{"formula": "the reaction SiClF* → SiF* + Cl* on Si-terminated ZrSi2(021) (axes c < a < b)", "xc": "optB88-vdW//rev-vdW-DF2", "remark": "not checked against measurements", "reaction energy with each species adsorbed separately [eV]": -0.66}
{"formula": "amorphous In2O3", "case": "O atom (neighbours In at 2.06 Å (which has 5 O), In at 2.12 Å (6 O), In at 2.15 Å (6 O); 3.86 Å from the defect) at an O vacancy (charge +2; the missing O was bonded to 4 In; nearest metals In at 2.1 Å, In at 2.1 Å, In at 2.6 Å, In at 3.0 Å and In at 3.5 Å), 1 eV broadening, energy scale calibrated to ZnO's measured peak", "xc": "r2SCAN with half a core hole", "remark": "such values missed their lab check; a learned potential made the glass", "photon energy at which the O K-edge absorption cross section first reaches 0.25 Mb [eV]": 531.05, "centroid energy of the O K-edge absorption spectrum between 528 and 548 eV [eV]": 538.41, "position of the 1st of 4 absorption peaks at the O K edge [eV]": 533.1, "O K-edge absorption peak energy (2nd of 4 peaks) [eV]": 535.6, "O K-edge absorption peak energy (3rd of 4 peaks) [eV]": 538.6, "position of the 4th of 4 absorption peaks at the O K edge [eV]": 545.5}
{"formula": "α-Al2O3", "sg": "R-3c", "case": "Pb on Al's site, charge 0, spin 1/2, about C3 symmetry, nucleus: O with 4 Al at 1.81 to 2.01 Å, 4.21 Å from the atom with the most spin, mean of 3 alike", "xc": "r2SCAN on HSE06 geometries", "spin density integrated over the atom's Voronoi cell [electrons]": 0.009}
{"formula": "YAl3N4", "sg": "#8", "case": "K(Al) center, ordered compound, not a random alloy, Wyckoff site 2a, 4 × N at d_avg = 1.95 Å", "xc": "DD-RSH-CAM", "remark": "this charge state isn't settled", "nearest-neighbour K–N distance, charge state +4 [angstrom]": 2.53, "off-center distance of the K dopant, charge state +4 [angstrom]": 1.79, "nearest-neighbour K–N distance, charge state +3 [angstrom]": 2.46, "off-center distance of the K dopant, charge state +3 [angstrom]": 1.76, "nearest-neighbour K–N distance, charge state -1 [angstrom]": 2.41, "off-center distance of the K dopant, charge state -1 [angstrom]": 0.17}
{"formula": "layered hexagonal (held flat) GaN with Sr on 12.5% of the cation sites and Hf on 12.5% of the cation sites", "case": "stress-free, one quasi-random Ga36Sr6Hf6N48 cell", "xc": "DFT (LDA)", "remark": "not checked against measurements", "energy above the wurtzite phase [meV per formula unit]": 311.9}
{"formula": "bare ZnS(110) of the F4̄3m zinc-blende polymorph", "case": "etch step SOCl2(g) → Cl (on 1 Zn) + SOCl (on 1 S) (SOCl2 breaking its S-Cl bond), A = 1.22 nm² per surface cell", "xc": "r2SCAN+rVV10", "remark": "the saddle may be that of another motion", "r(Cl-S) at the TS, bond broken [angstrom]": 2.93, "lower-bound estimate of the imaginary harmonic frequency at the transition state [cm⁻¹]": 53}
{"formula": "Ta at the Σ5 (310)[001] symmetric tilt grain boundary in bcc W", "case": "substitutional solute on the W site, 6.3 atoms nm⁻²", "xc": "PBEsol + spin-orbit coupling + Landauer transport", "remark": "the same calculation in r2SCAN missed its lab check on pure metals' clean boundaries; may not be converged", "additional specific resistance due to the solute [fΩ m²]": 0.33, "Sharvin-corrected specific resistance [fΩ m²]": 1.57, "mean reflection coefficient for electrons [%]": 55.8, "areal Landauer conductance [×10¹⁵ S/m²]": 0.3562}
{"formula": "hexagonal La2O3", "case": "Zr(La)–N(O) complex, lowest-energy configuration for each charge state", "xc": "DD-r2SCAN", "remark": "not checked against measurements", "lowest eigenvalue of the elastic dipole tensor in charge state 0 (positive for lattice expansion) [eV]": -5.1, "median of the three elastic dipole tensor eigenvalues for the defect with charge 0 (positive when the crystal tends to expand) [eV]": -5.1, "largest principal value of the elastic dipole tensor in charge state 0 (positive for lattice expansion) [eV]": -1.5}
{"formula": "ZrC", "sg": "#225", "case": "decohesion between adjacent (111) planes, split across an interplanar gap of 1.36 Å, exposing zirconium on one face and carbon on the opposite face", "xc": "DFT-r2SCAN", "remark": "r2SCAN probably overstates the clean faces' magnetism", "largest local moment μ_max for a cleavage gap opened by 1.9 Å without relaxation [μ_B]": 0.80, "largest local moment μ_max for a cleavage gap opened by 3.6 Å without relaxation [μ_B]": 0.95, "largest local moment μ_max in the unrelaxed, widely separated halves [μ_B]": 0.97}
{"formula": "the gas-phase abstraction Co(EtCp)2 + OH → Co(cyclo[C(CHCH3)CHCHCHCH])(EtCp) + H2O", "xc": "ωB97X-D3(BJ)", "charge on Co in the first product from Hirshfeld population analysis [e]": 0.22, "length of the new oxygen–hydrogen bond in the second reaction product [angstrom]": 0.96, "Mayer bond order of the new O-H bond in the second product": 1.00, "O Hirshfeld charge (product 2) [e]": -0.33}
{"formula": "In-Zn-O in the amorphous phase (In:Zn at. ratio 1:5)", "case": "Zn atom (bonded to 5 O; 3.57 Å from the defect) at an O vacancy (charge 0; the missing O was bonded to 1 In and 3 Zn; nearest metals Zn at 1.6 Å, Zn at 2.1 Å, Zn at 2.3 Å, In at 2.6 Å and Zn at 3.3 Å)", "xc": "LAK on r2SCAN geometries", "remark": "such values missed their lab check; a learned potential made the glass", "⁶⁷Zn NMR quadrupolar coupling parameter C_Q [MHz]": 8.6}
{"formula": "Mo", "sg": "#229", "case": "(100) cleavage through a layer of substitutional La on Mo sites, La coverage 2.52 atoms nm⁻² or 1 per 4 primitive 1×1 cells, no net cell charge, cleavage through a 1.58 Å interlayer gap", "xc": "r2SCAN+rVV10 on r2SCAN geometries", "remark": "not checked against measurements; r2SCAN probably overstates the clean faces' magnetism", "relaxed W_sep (total for the two surfaces) [J/m^2]": 5.35}
{"formula": "HfZrO4", "sg": "#7", "case": "H(i)–W(Hf) complex, polar orthorhombic phase, Hf and Zr in alternate (001) planes, charge +1, spin 1, about C1 symmetry, nucleus: Zr with 7 O at 2.03 to 2.27 Å, 3.37 Å from the atom with the most spin", "xc": "DFT-HSE06", "remark": "not checked against measurements", "e²qQ/h (⁹¹Zr) [MHz]": 21.7, "EFG asymmetry parameter η": 0.57}
{"formula": "GaN", "case": "Zn(Ga)–Mn(Ga) complex, charge -1, spin 2, about Cs symmetry, nucleus: Ga with 4 N at 1.92 to 1.95 Å, 3.2 Å from the atom with the most spin, mean of 2 alike", "xc": "DFT-HSE06", "remark": "the isotropic part lacks core polarization", "smallest-magnitude principal value of the ⁶⁹Ga hyperfine tensor [MHz]": 11.0, "middle principal value of A(⁶⁹Ga) by magnitude [MHz]": 12.0, "principal value of A(⁶⁹Ga) with the greatest magnitude [MHz]": 14.1}
{"formula": "single nitrogen atom on a suspended single-layer 1H-WS2 membrane with one sulfur atom missing from its upper side", "case": "activated complex for permeation", "xc": "r2SCAN+rVV10", "remark": "a lower path may be missing", "guest height above the sheet's central plane [angstrom]": -1.96, "net Bader charge of nitrogen [e]": -1.12, "magnetic moment of N inside the projector-augmented-wave sphere [μ_B]": 0.12, "shortest distance between the guest N and the S atoms of the sheet [angstrom]": 1.58, "shortest distance between the guest N and the W atoms of the sheet [angstrom]": 2.15, "maximum atomic displacement in the sheet [angstrom]": 0.85}
{"formula": "the transition state of the gas-phase protolysis TaH3Cp2 + N2H4 → TaH3(NH2NH)Cp + CpH", "case": "singlet path", "xc": "ωB97X-D3(BJ)", "bond-breaking Ta···C distance [angstrom]": 2.96, "Mayer bond order (MBO) of the Ta–C bond being broken": 0.37, "bond-breaking H···N distance [angstrom]": 1.44, "Mayer bond order (MBO) of the H–N bond being broken": 0.31, "Ta···N separation in the nascent bond [angstrom]": 2.15, "Mayer bond order between the bond-forming Ta and N atoms": 1.15}
{"formula": "Co(CO)4* → Co(CO)3* + CO* over CoAl(110) terminated by Al and Co, CO precoverage 4.4 nm⁻²", "case": "lateral cell area: 0.91 nm²", "xc": "r2SCAN+rVV10//rev-vdW-DF2", "remark": "the same calculation in rev-vdW-DF2 missed its lab check on clean surfaces' barriers; an adsorbed state may be short-lived; it may split as it lands; no saddle, as the path falls straight to the products; the slab's lower magnetic state isn't used", "peak energy of the proposed reaction pathway with respect to the adsorbed reactant [eV]": 0.23}
{"formula": "shorted FeCAP made of (001)-oriented Pca21 Hf0.5Zr0.5O2 and Mo(110) electrodes", "case": "8 cation planes thick, ordered alloy, bcc Mo strained to fit the film, abrupt single-domain model, polarization counted from cubic fluorite, with W in place of all the outermost cations and 1 O added for each outermost cation at its top interface, polarized toward the top interface", "xc": "r2SCAN+rVV10", "remark": "the same calculation in HSE06 missed its lab check", "electron Schottky barrier height with polarization pointing toward the interface [eV]": 1.57}
{"formula": "amorphous Si3N4 with NH2 and NH surface densities of 4.3 and 4.3 nm⁻²", "case": "etch step (*N)3SiF + HF(g) + HF(g) → (*N)2SiF2 + *NH + HF(g) (HF breaking the Si-N back bond, with a second HF as the proton's relay), attack on the 1.74 Å bond of the Si with pre-reaction bonds to F (1.61 Å) and N (1.74, 1.74, 1.75 Å), in a cell of 1.16 nm²", "xc": "HSE06-D3(BJ)//r2SCAN+rVV10", "remark": "r2SCAN+rVV10 missed its lab check on barriers; a barrierless path may exist; a higher saddle may lie on the way; a lower path may exist; a proton is already shared or passed in the adsorbed state; its edge-sharing tetrahedra may be unusually reactive; one patch of a glass that a learned potential made; one site of one small amorphous model; the surface is metastable, as it has a lower form", "activation energy from the adsorbed state [eV]": 2.31}
{"formula": "HI adsorbed on Rh(111) precovered with 7.0 Cl per nm²", "case": "1.01 nm² cell", "xc": "r2SCAN+rVV10//rev-vdW-DF2", "remark": "the same calculation in rev-vdW-DF2 missed its lab check on clean surfaces; an adsorbed state may be short-lived; the slab's lower magnetic state isn't used", "E_ads (negative if bound) [eV]": -0.46, "coverage-induced change in adsorption energy from the clean surface (positive if weaker) [eV]": 0.44}
{"formula": "hydroxylated monoclinic HfO2(-111), with 2.3 terminal OH and 2.3 bridging OH per nm²", "case": "band of the umbrella of CH3 bonded to C (2 modes per cell) at the reacting site after the step O-H* + AlEt3 → O-AlEt2* + C2H6, 1.3 nm² cell", "xc": "rev-vdW-DF2", "remark": "such values missed their lab check in r2SCAN+rVV10; the product may have lower forms", "intensity-weighted average harmonic wavenumber [cm⁻¹]": 1343}
{"formula": "TaN", "sg": "#187", "case": "decohesion between adjacent (01-12) planes, WC-type structure, cut between atomic planes 0.42 Å apart, with N outermost on one side and Ta on the other, reconstructed in a cell of 2.94 × 11.69 Å", "xc": "r2SCAN+rVV10 on r2SCAN geometries", "remark": "not checked against measurements; r2SCAN probably overstates the clean faces' magnetism", "relaxed cleavage energy (sum over both faces, most stable structure found in r2SCAN) [J/m^2]": 7.20}
{"formula": "fluorine adatom defect on an unsupported 2H-WS2 monolayer with 4% in-plane biaxial tensile strain", "xc": "DFT-HSE06", "remark": "not checked against measurements", "binding energy of the free neutral atom to the sheet (positive if bound) [eV]": 1.01}
{"formula": "the gas-phase oxidative addition Rh(Me-amd)(CO)2 + Si2H6 → Rh(Me-amd)(SiH3)2(CO)2", "case": "Me-amd: N,N'-dimethylacetamidinate", "xc": "ωB97M-V//ωB97X-D3(BJ)", "Eckart tunnelling factor κ at 100 °C for the highest TS": 1, "Eckart tunnelling factor κ at 200 °C for the highest TS": 1, "Eckart tunnelling factor κ at 300 °C for the highest TS": 1, "Eckart tunnelling factor κ at 400 °C for the highest TS": 1}
{"formula": "RuTi", "sg": "#221", "case": "Li(Ti) center", "xc": "DFT-r2SCAN", "remark": "not checked against measurements; may not be converged with the cell's size", "dissolution energy of Li with elemental bulk Li and Ti as reference states [eV]": 1.71}
{"formula": "*CH2OH → *HCHO + *H on the Al/Ru-terminated RuAl(110) facet", "xc": "harmonic transition-state theory on optB88-vdW//rev-vdW-DF2", "remark": "the same calculation in rev-vdW-DF2 missed its lab check on barriers", "log10 of the forward rate constant in s⁻¹ at 200 °C": 7.5, "log10 of the forward rate constant in s⁻¹ at 300 °C": 8.6, "log10 of the forward rate constant in s⁻¹ at 400 °C": 9.4, "log10(k_rev/s⁻¹) at 300 °C, per site at unit coverages": -0.2}
{"formula": "wurtzite-type ZnO with lithium substituted on 4.17% and yttrium on 4.17% of the cation sites", "case": "cell relaxed to zero stress, single Zn44Li2Y2O48 SQS, all units switched together via the layered hexagonal phase", "xc": "r2SCAN+rVV10", "mean anion shift relative to the cation sublattice [angstrom]": 1.208, "average effective charge carried by an anion during switching [e]": -2.00}
{"formula": "the aqueous cleavage of the Sn-O bond of Sn(OH)2F-OSn(OH)3 (a cluster model of SnO2) by H3PO4", "case": "3 further explicit waters, etchant at 1 mol/L, a path on which the metal first binds the new group", "xc": "r2SCAN-D4/SMD//B3LYP-D4", "remark": "this method missed its lab check; no saddle was found, so a constrained structure stands in for it; includes the metal's uptake of water; the metal may hold too few waters; forms with a further bridge, which can be much lower, were left out", "Gibbs free energy ΔG at 25 °C of the second transition state, in which the Sn–O bond breaks and H is transferred, referenced to infinitely separated reactants [kJ/mol]": -87.6}
{"formula": "Ga-Zn-O in the amorphous phase (Ga:Zn at. ratio 1:5)", "case": "Zn atom (bonded to 3 O and 1 H; to 4 O without the defect; 1.62 Å from the defect) at interstitial H (charge -1; as H on metal; nearest metals Zn at 1.6 Å, Zn at 1.6 Å, Zn at 2.8 Å, Zn at 2.9 Å and Zn at 3.2 Å)", "xc": "HSE06 on r2SCAN geometries", "remark": "such values missed their lab check; a learned potential made the glass; usually not the lowest form at this charge; includes a lasting rearrangement of the glass", "⁶⁷Zn NMR quadrupolar coupling parameter C_Q [MHz]": 12.4}
{"formula": "reaction Al(CH3CH(CH2)CH3)2(Me-amd)* → Al(CH3CH(CH2)CH3)2* + Me-amd* on Al-terminated Ni2Al3(10-11)", "case": "Me-amd: N,N'-dimethylacetamidinate", "xc": "optB88-vdW//rev-vdW-DF2", "remark": "the same calculation in rev-vdW-DF2 missed its lab check", "forward barrier E_a,fwd, referenced to the adsorbed reactant [eV]": 0.44, "transition-state level on the energy profile, with the gas-phase reactant as zero [eV]": -2.11}
{"formula": "hafnon (HfSiO4)", "case": "N(O)–F(O) complex, charge +1, spin 1/2, about Cs symmetry, nucleus: Si with 3 O at 1.62 to 1.63 Å and 1 N at 1.74 Å, 1.74 Å from the atom with the most spin", "xc": "DD-PBE0 on HSE06 geometries", "remark": "the isotropic part lacks core polarization", "²⁹Si a_iso [MHz]": 34.2, "anisotropic ²⁹Si hyperfine constant b (A∥ = a + 2b) [MHz]": 1.02}
{"formula": "pristine monoclinic WO3(001)", "case": "etch step NF3(g) → F (on 1 W) + NF2 (on 1 O) (NF3 breaking its N-F bond), A = 1.08 nm² per surface cell", "xc": "r2SCAN+rVV10", "remark": "not checked against measurements", "adsorption energy before reaction (negative if bound) [eV]": -0.51, "ΔE from the separated reactants to the product [eV]": -0.74}